Calculations on interstitial Al in amorphous As₂Se₃ (charge state +3, EF at midgap, averaged over the lowest-energy site of each cell) with HSE06 on r²SCAN geometries (remark: not checked against measurements; a learned potential made the glass; the guest binds to a flaw of the glass in some cells) yield a solution energy (atomic Al reference) of -3.59 eV.
With r²SCAN+rVV10, we obtain for one HCl molecule in amorphous GeS2 (at one cell's lowest site, centred 3.18 Å from the nearest atom of the undisturbed glass, closest contact H to S 2.30 Å) (remark: not checked against measurements; a learned potential made the glass; for the intact gas, which may also react with the glass) an incorporation energy relative to the isolated gas species (negative if bound) of -0.44 eV and a zero-point correction to the dissolution energy of 0.04 eV.
Calculations on interstitial Zr in amorphous Mo₂C (initial guess: largest voids, structure relaxed, mean across sites) with PBEsol on r²SCAN geometries (remark: not checked against measurements; a learned potential made the glass) yield a dissolution energy relative to bulk Zr of 0.05 eV.
With optB86b-vdW on r²SCAN geometries, we obtain for silicon on the tantalum site (SiTa) in titanium tantalum nitride TiTaN₂ (space group I4₁/amd) (alloy with an ordered atomic arrangement) (remark: not checked against measurements) a defect formation energy of dissolved Si, chemical potentials fixed by bulk Si and bulk Ta of 2.15 eV.
Calculations on bismuth on the hafnium site (BiHf) in hafnium boride HfB₂ (space group P6/mmm) with PBEsol on r²SCAN geometries (remark: not checked against measurements; may not be converged with the cell's size) yield a defect formation energy of dissolved Bi, chemical potentials fixed by bulk Bi and bulk Hf of 8.73 eV.
Calculations on an extra Co atom in amorphous Hf2Si2O5N2 (charge +1, Fermi level at mid-gap, mean over cells' lowest sites) with DD-PBE0 on r²SCAN geometries (remark: not checked against measurements; a learned potential made the glass) yield a solution energy (atomic Co reference) of -2.58 eV.
Calculations on H trapped at a vacancy of Si in niobium silicide NbSi₂ (space group P6₂22) (H adjacent to 1 Si and 1 Nb, including the cost of creating the Si vacancy, relative to gas-phase H₂ and pure silicon) with RPBE on rescaled r²SCAN geometries (remark: not checked against measurements) yield a dissolution energy neglecting zero-point vibrations of 2.37 eV and a dissolution energy with r2SCAN zero-point correction of 2.42 eV.
With DFT-r2SCAN, we obtain for Mg on Pd's site in Pd2Si (space group P-62m) (the lowest of the inequivalent sites) (remark: not checked against measurements) a defect formation energy of dissolved Mg, chemical potentials fixed by bulk Mg and bulk Pd of 0.06 eV.
With r²SCAN+rVV10 on r²SCAN geometries, we obtain for tin interstitial in amorphous hydrogenated silicon, 10 at.% hydrogen (charge state +2, EF at midgap, averaged over the lowest-energy site of each cell) (remark: not checked against measurements; a learned potential made the glass; the glass settled further in some cells) a dissolution energy relative to bulk Sn of 0.88 eV and a solution energy (atomic Sn reference) of -2.51 eV.
Calculations on interstitial indium (Inᵢ) in molybdenum phosphide MoP (space group P6̄m2) with PBEsol on r²SCAN geometries (remark: not checked against measurements; it pushes an atom of P off its site) yield a dissolution energy of In, referenced to bulk In of 7.71 eV.
Calculations on interstitial indium (Inᵢ) in titanium silicide TiSi₂ (space group Cmcm) with DFT-r2SCAN (remark: not checked against measurements; a lower, disordered structure isn't counted; it pushes an atom of Si off its site) yield a dissolution energy of In, referenced to bulk In of 5.78 eV.
With DD-PBE0 on r²SCAN geometries, we obtain for one additional Ga atom in an amorphous SiO₂ network carrying one OH group per six Si atoms (charge state +1, EF at midgap, averaged over the lowest-energy site of each cell) (remark: not checked against measurements; the glass is a bond-switching model) a solution energy (atomic Ga reference) of -2.77 eV.
Calculations on a single Sc atom inserted into an amorphous SiN:H network with 20 at.% H (charge state +1, EF at midgap, averaged over the lowest-energy site of each cell) with DFT-r2SCAN (remark: not checked against measurements; the glass is a bond-switching model; the guest binds to a flaw of the glass in some cells) yield a dissolution energy relative to bulk Sc of -1.83 eV and a solution energy (atomic Sc reference) of -5.84 eV.
With DD-PBE0 on r²SCAN geometries, we obtain for a single Be atom inserted into an amorphous SiN:H network with 20 at.% H (charge state +2, EF at midgap, averaged over the lowest-energy site of each cell) (remark: not checked against measurements; the glass is a bond-switching model) a solution energy (atomic Be reference) of -3.36 eV.
With RPBE on r²SCAN geometries, we obtain for Ta on Rh's site in RhSi (space group Pnma) (rich limits set by the pure elements or spontaneous vacancies, ignoring other compounds) (remark: not checked against measurements; may not be converged with the cell's size) a defect formation energy of dissolved Ta, Rh-rich chemical potentials, bulk Ta reference of 1.86 eV and a defect formation energy of dissolved Ta, Si-rich chemical potentials, bulk Ta reference of 0.28 eV.
With PBEsol on rescaled r²SCAN geometries, we obtain for He trapped at a vacancy of Al in intermetallic OsAl (space group Pm3̄m) (He (neighbours: 7 Al, 7 Os), one Os shifted to an Al site, energy incl. vacancy formation, He referenced to gaseous He, removed Al to the pure element) (remark: not checked against measurements) a dissolution energy neglecting zero-point vibrations of 4.69 eV and a dissolution energy with r2SCAN zero-point correction of 4.78 eV.
With PBEsol on r²SCAN geometries, we obtain for tin on the titanium site (SnTi) in titanium nitride TiN (space group Fm3̄m) (remark: not checked against measurements) a defect formation energy of dissolved Sn, chemical potentials fixed by bulk Sn and bulk Ti of 6.91 eV.
With DFT-r2SCAN, we obtain for antimony on the carbon site (SbC) in zirconium carbide ZrC (space group Fm3̄m) (Δμi ≤ 0 and vacancy E_f ≥ 0 as the only bounds on the rich limits, no limits from other compounds) (remark: not checked against measurements) a defect formation energy of dissolved Sb, Zr-rich chemical potentials, bulk Sb reference of 4.03 eV and a defect formation energy of dissolved Sb, C-rich chemical potentials, bulk Sb reference of 5.17 eV.
Calculations on scandium on the silicon site (ScSi) in ruthenium silicide RuSi (space group Pm3̄m) (Δμi ≤ 0 and vacancy E_f ≥ 0 as the only bounds on the rich limits, no limits from other compounds) with PBEsol on r²SCAN geometries (remark: not checked against measurements) yield a defect formation energy of dissolved Sc, Ru-rich chemical potentials, bulk Sc reference of -1.62 eV and a defect formation energy of dissolved Sc, Si-rich chemical potentials, bulk Sc reference of -0.70 eV.
Calculations on gallium on the titanium site (GaTi) in Ti₃SiC₂ (space group P6₃/mmc) (lowest-energy inequivalent site) with PBEsol on r²SCAN geometries (remark: not checked against measurements) yield a defect formation energy of dissolved Ga, chemical potentials fixed by bulk Ga and bulk Ti of 3.77 eV.
With HSE06 on r²SCAN geometries, we obtain for Au dissolved interstitially in a-SiCN:H with 39% H (charge state -1, EF at midgap, averaged over the lowest-energy site of each cell) (remark: not checked against measurements; the glass is a bond-switching model) a solution energy (atomic Au reference) of -1.54 eV.
Calculations on chromium on the silicon site (CrSi) in molybdenum silicide MoSi₂ (space group I4/mmm) (Δμi ≤ 0 and vacancy E_f ≥ 0 as the only bounds on the rich limits, no limits from other compounds) with RPBE on r²SCAN geometries (remark: not checked against measurements; may not be converged with the cell's size) yield a defect formation energy of dissolved Cr, Mo-rich chemical potentials, bulk Cr reference of 1.56 eV and a defect formation energy of dissolved Cr, Si-rich chemical potentials, bulk Cr reference of 2.25 eV.
Calculations on one He atom in amorphous Ta3N5 (at one cell's lowest site, centred 2.39 Å from the nearest atom of the undisturbed glass, closest contact He to N 2.46 Å) with PBE0-D3(BJ) on r²SCAN+rVV10 geometries (remark: not checked against measurements; a learned potential made the glass; bonds of the glass change; counted from a lower form of the glass) yield an incorporation energy relative to the isolated gas species (negative if bound) of 0.28 eV.
With RPBE on r²SCAN geometries, we obtain for osmium on the silicon site (OsSi) in iridium silicide IrSi (space group Pnma) (Δμi ≤ 0 and vacancy E_f ≥ 0 as the only bounds on the rich limits, no limits from other compounds) (remark: not checked against measurements) a defect formation energy of dissolved Os, Ir-rich chemical potentials, bulk Os reference of 2.27 eV and a defect formation energy of dissolved Os, Si-rich chemical potentials, bulk Os reference of 3.59 eV.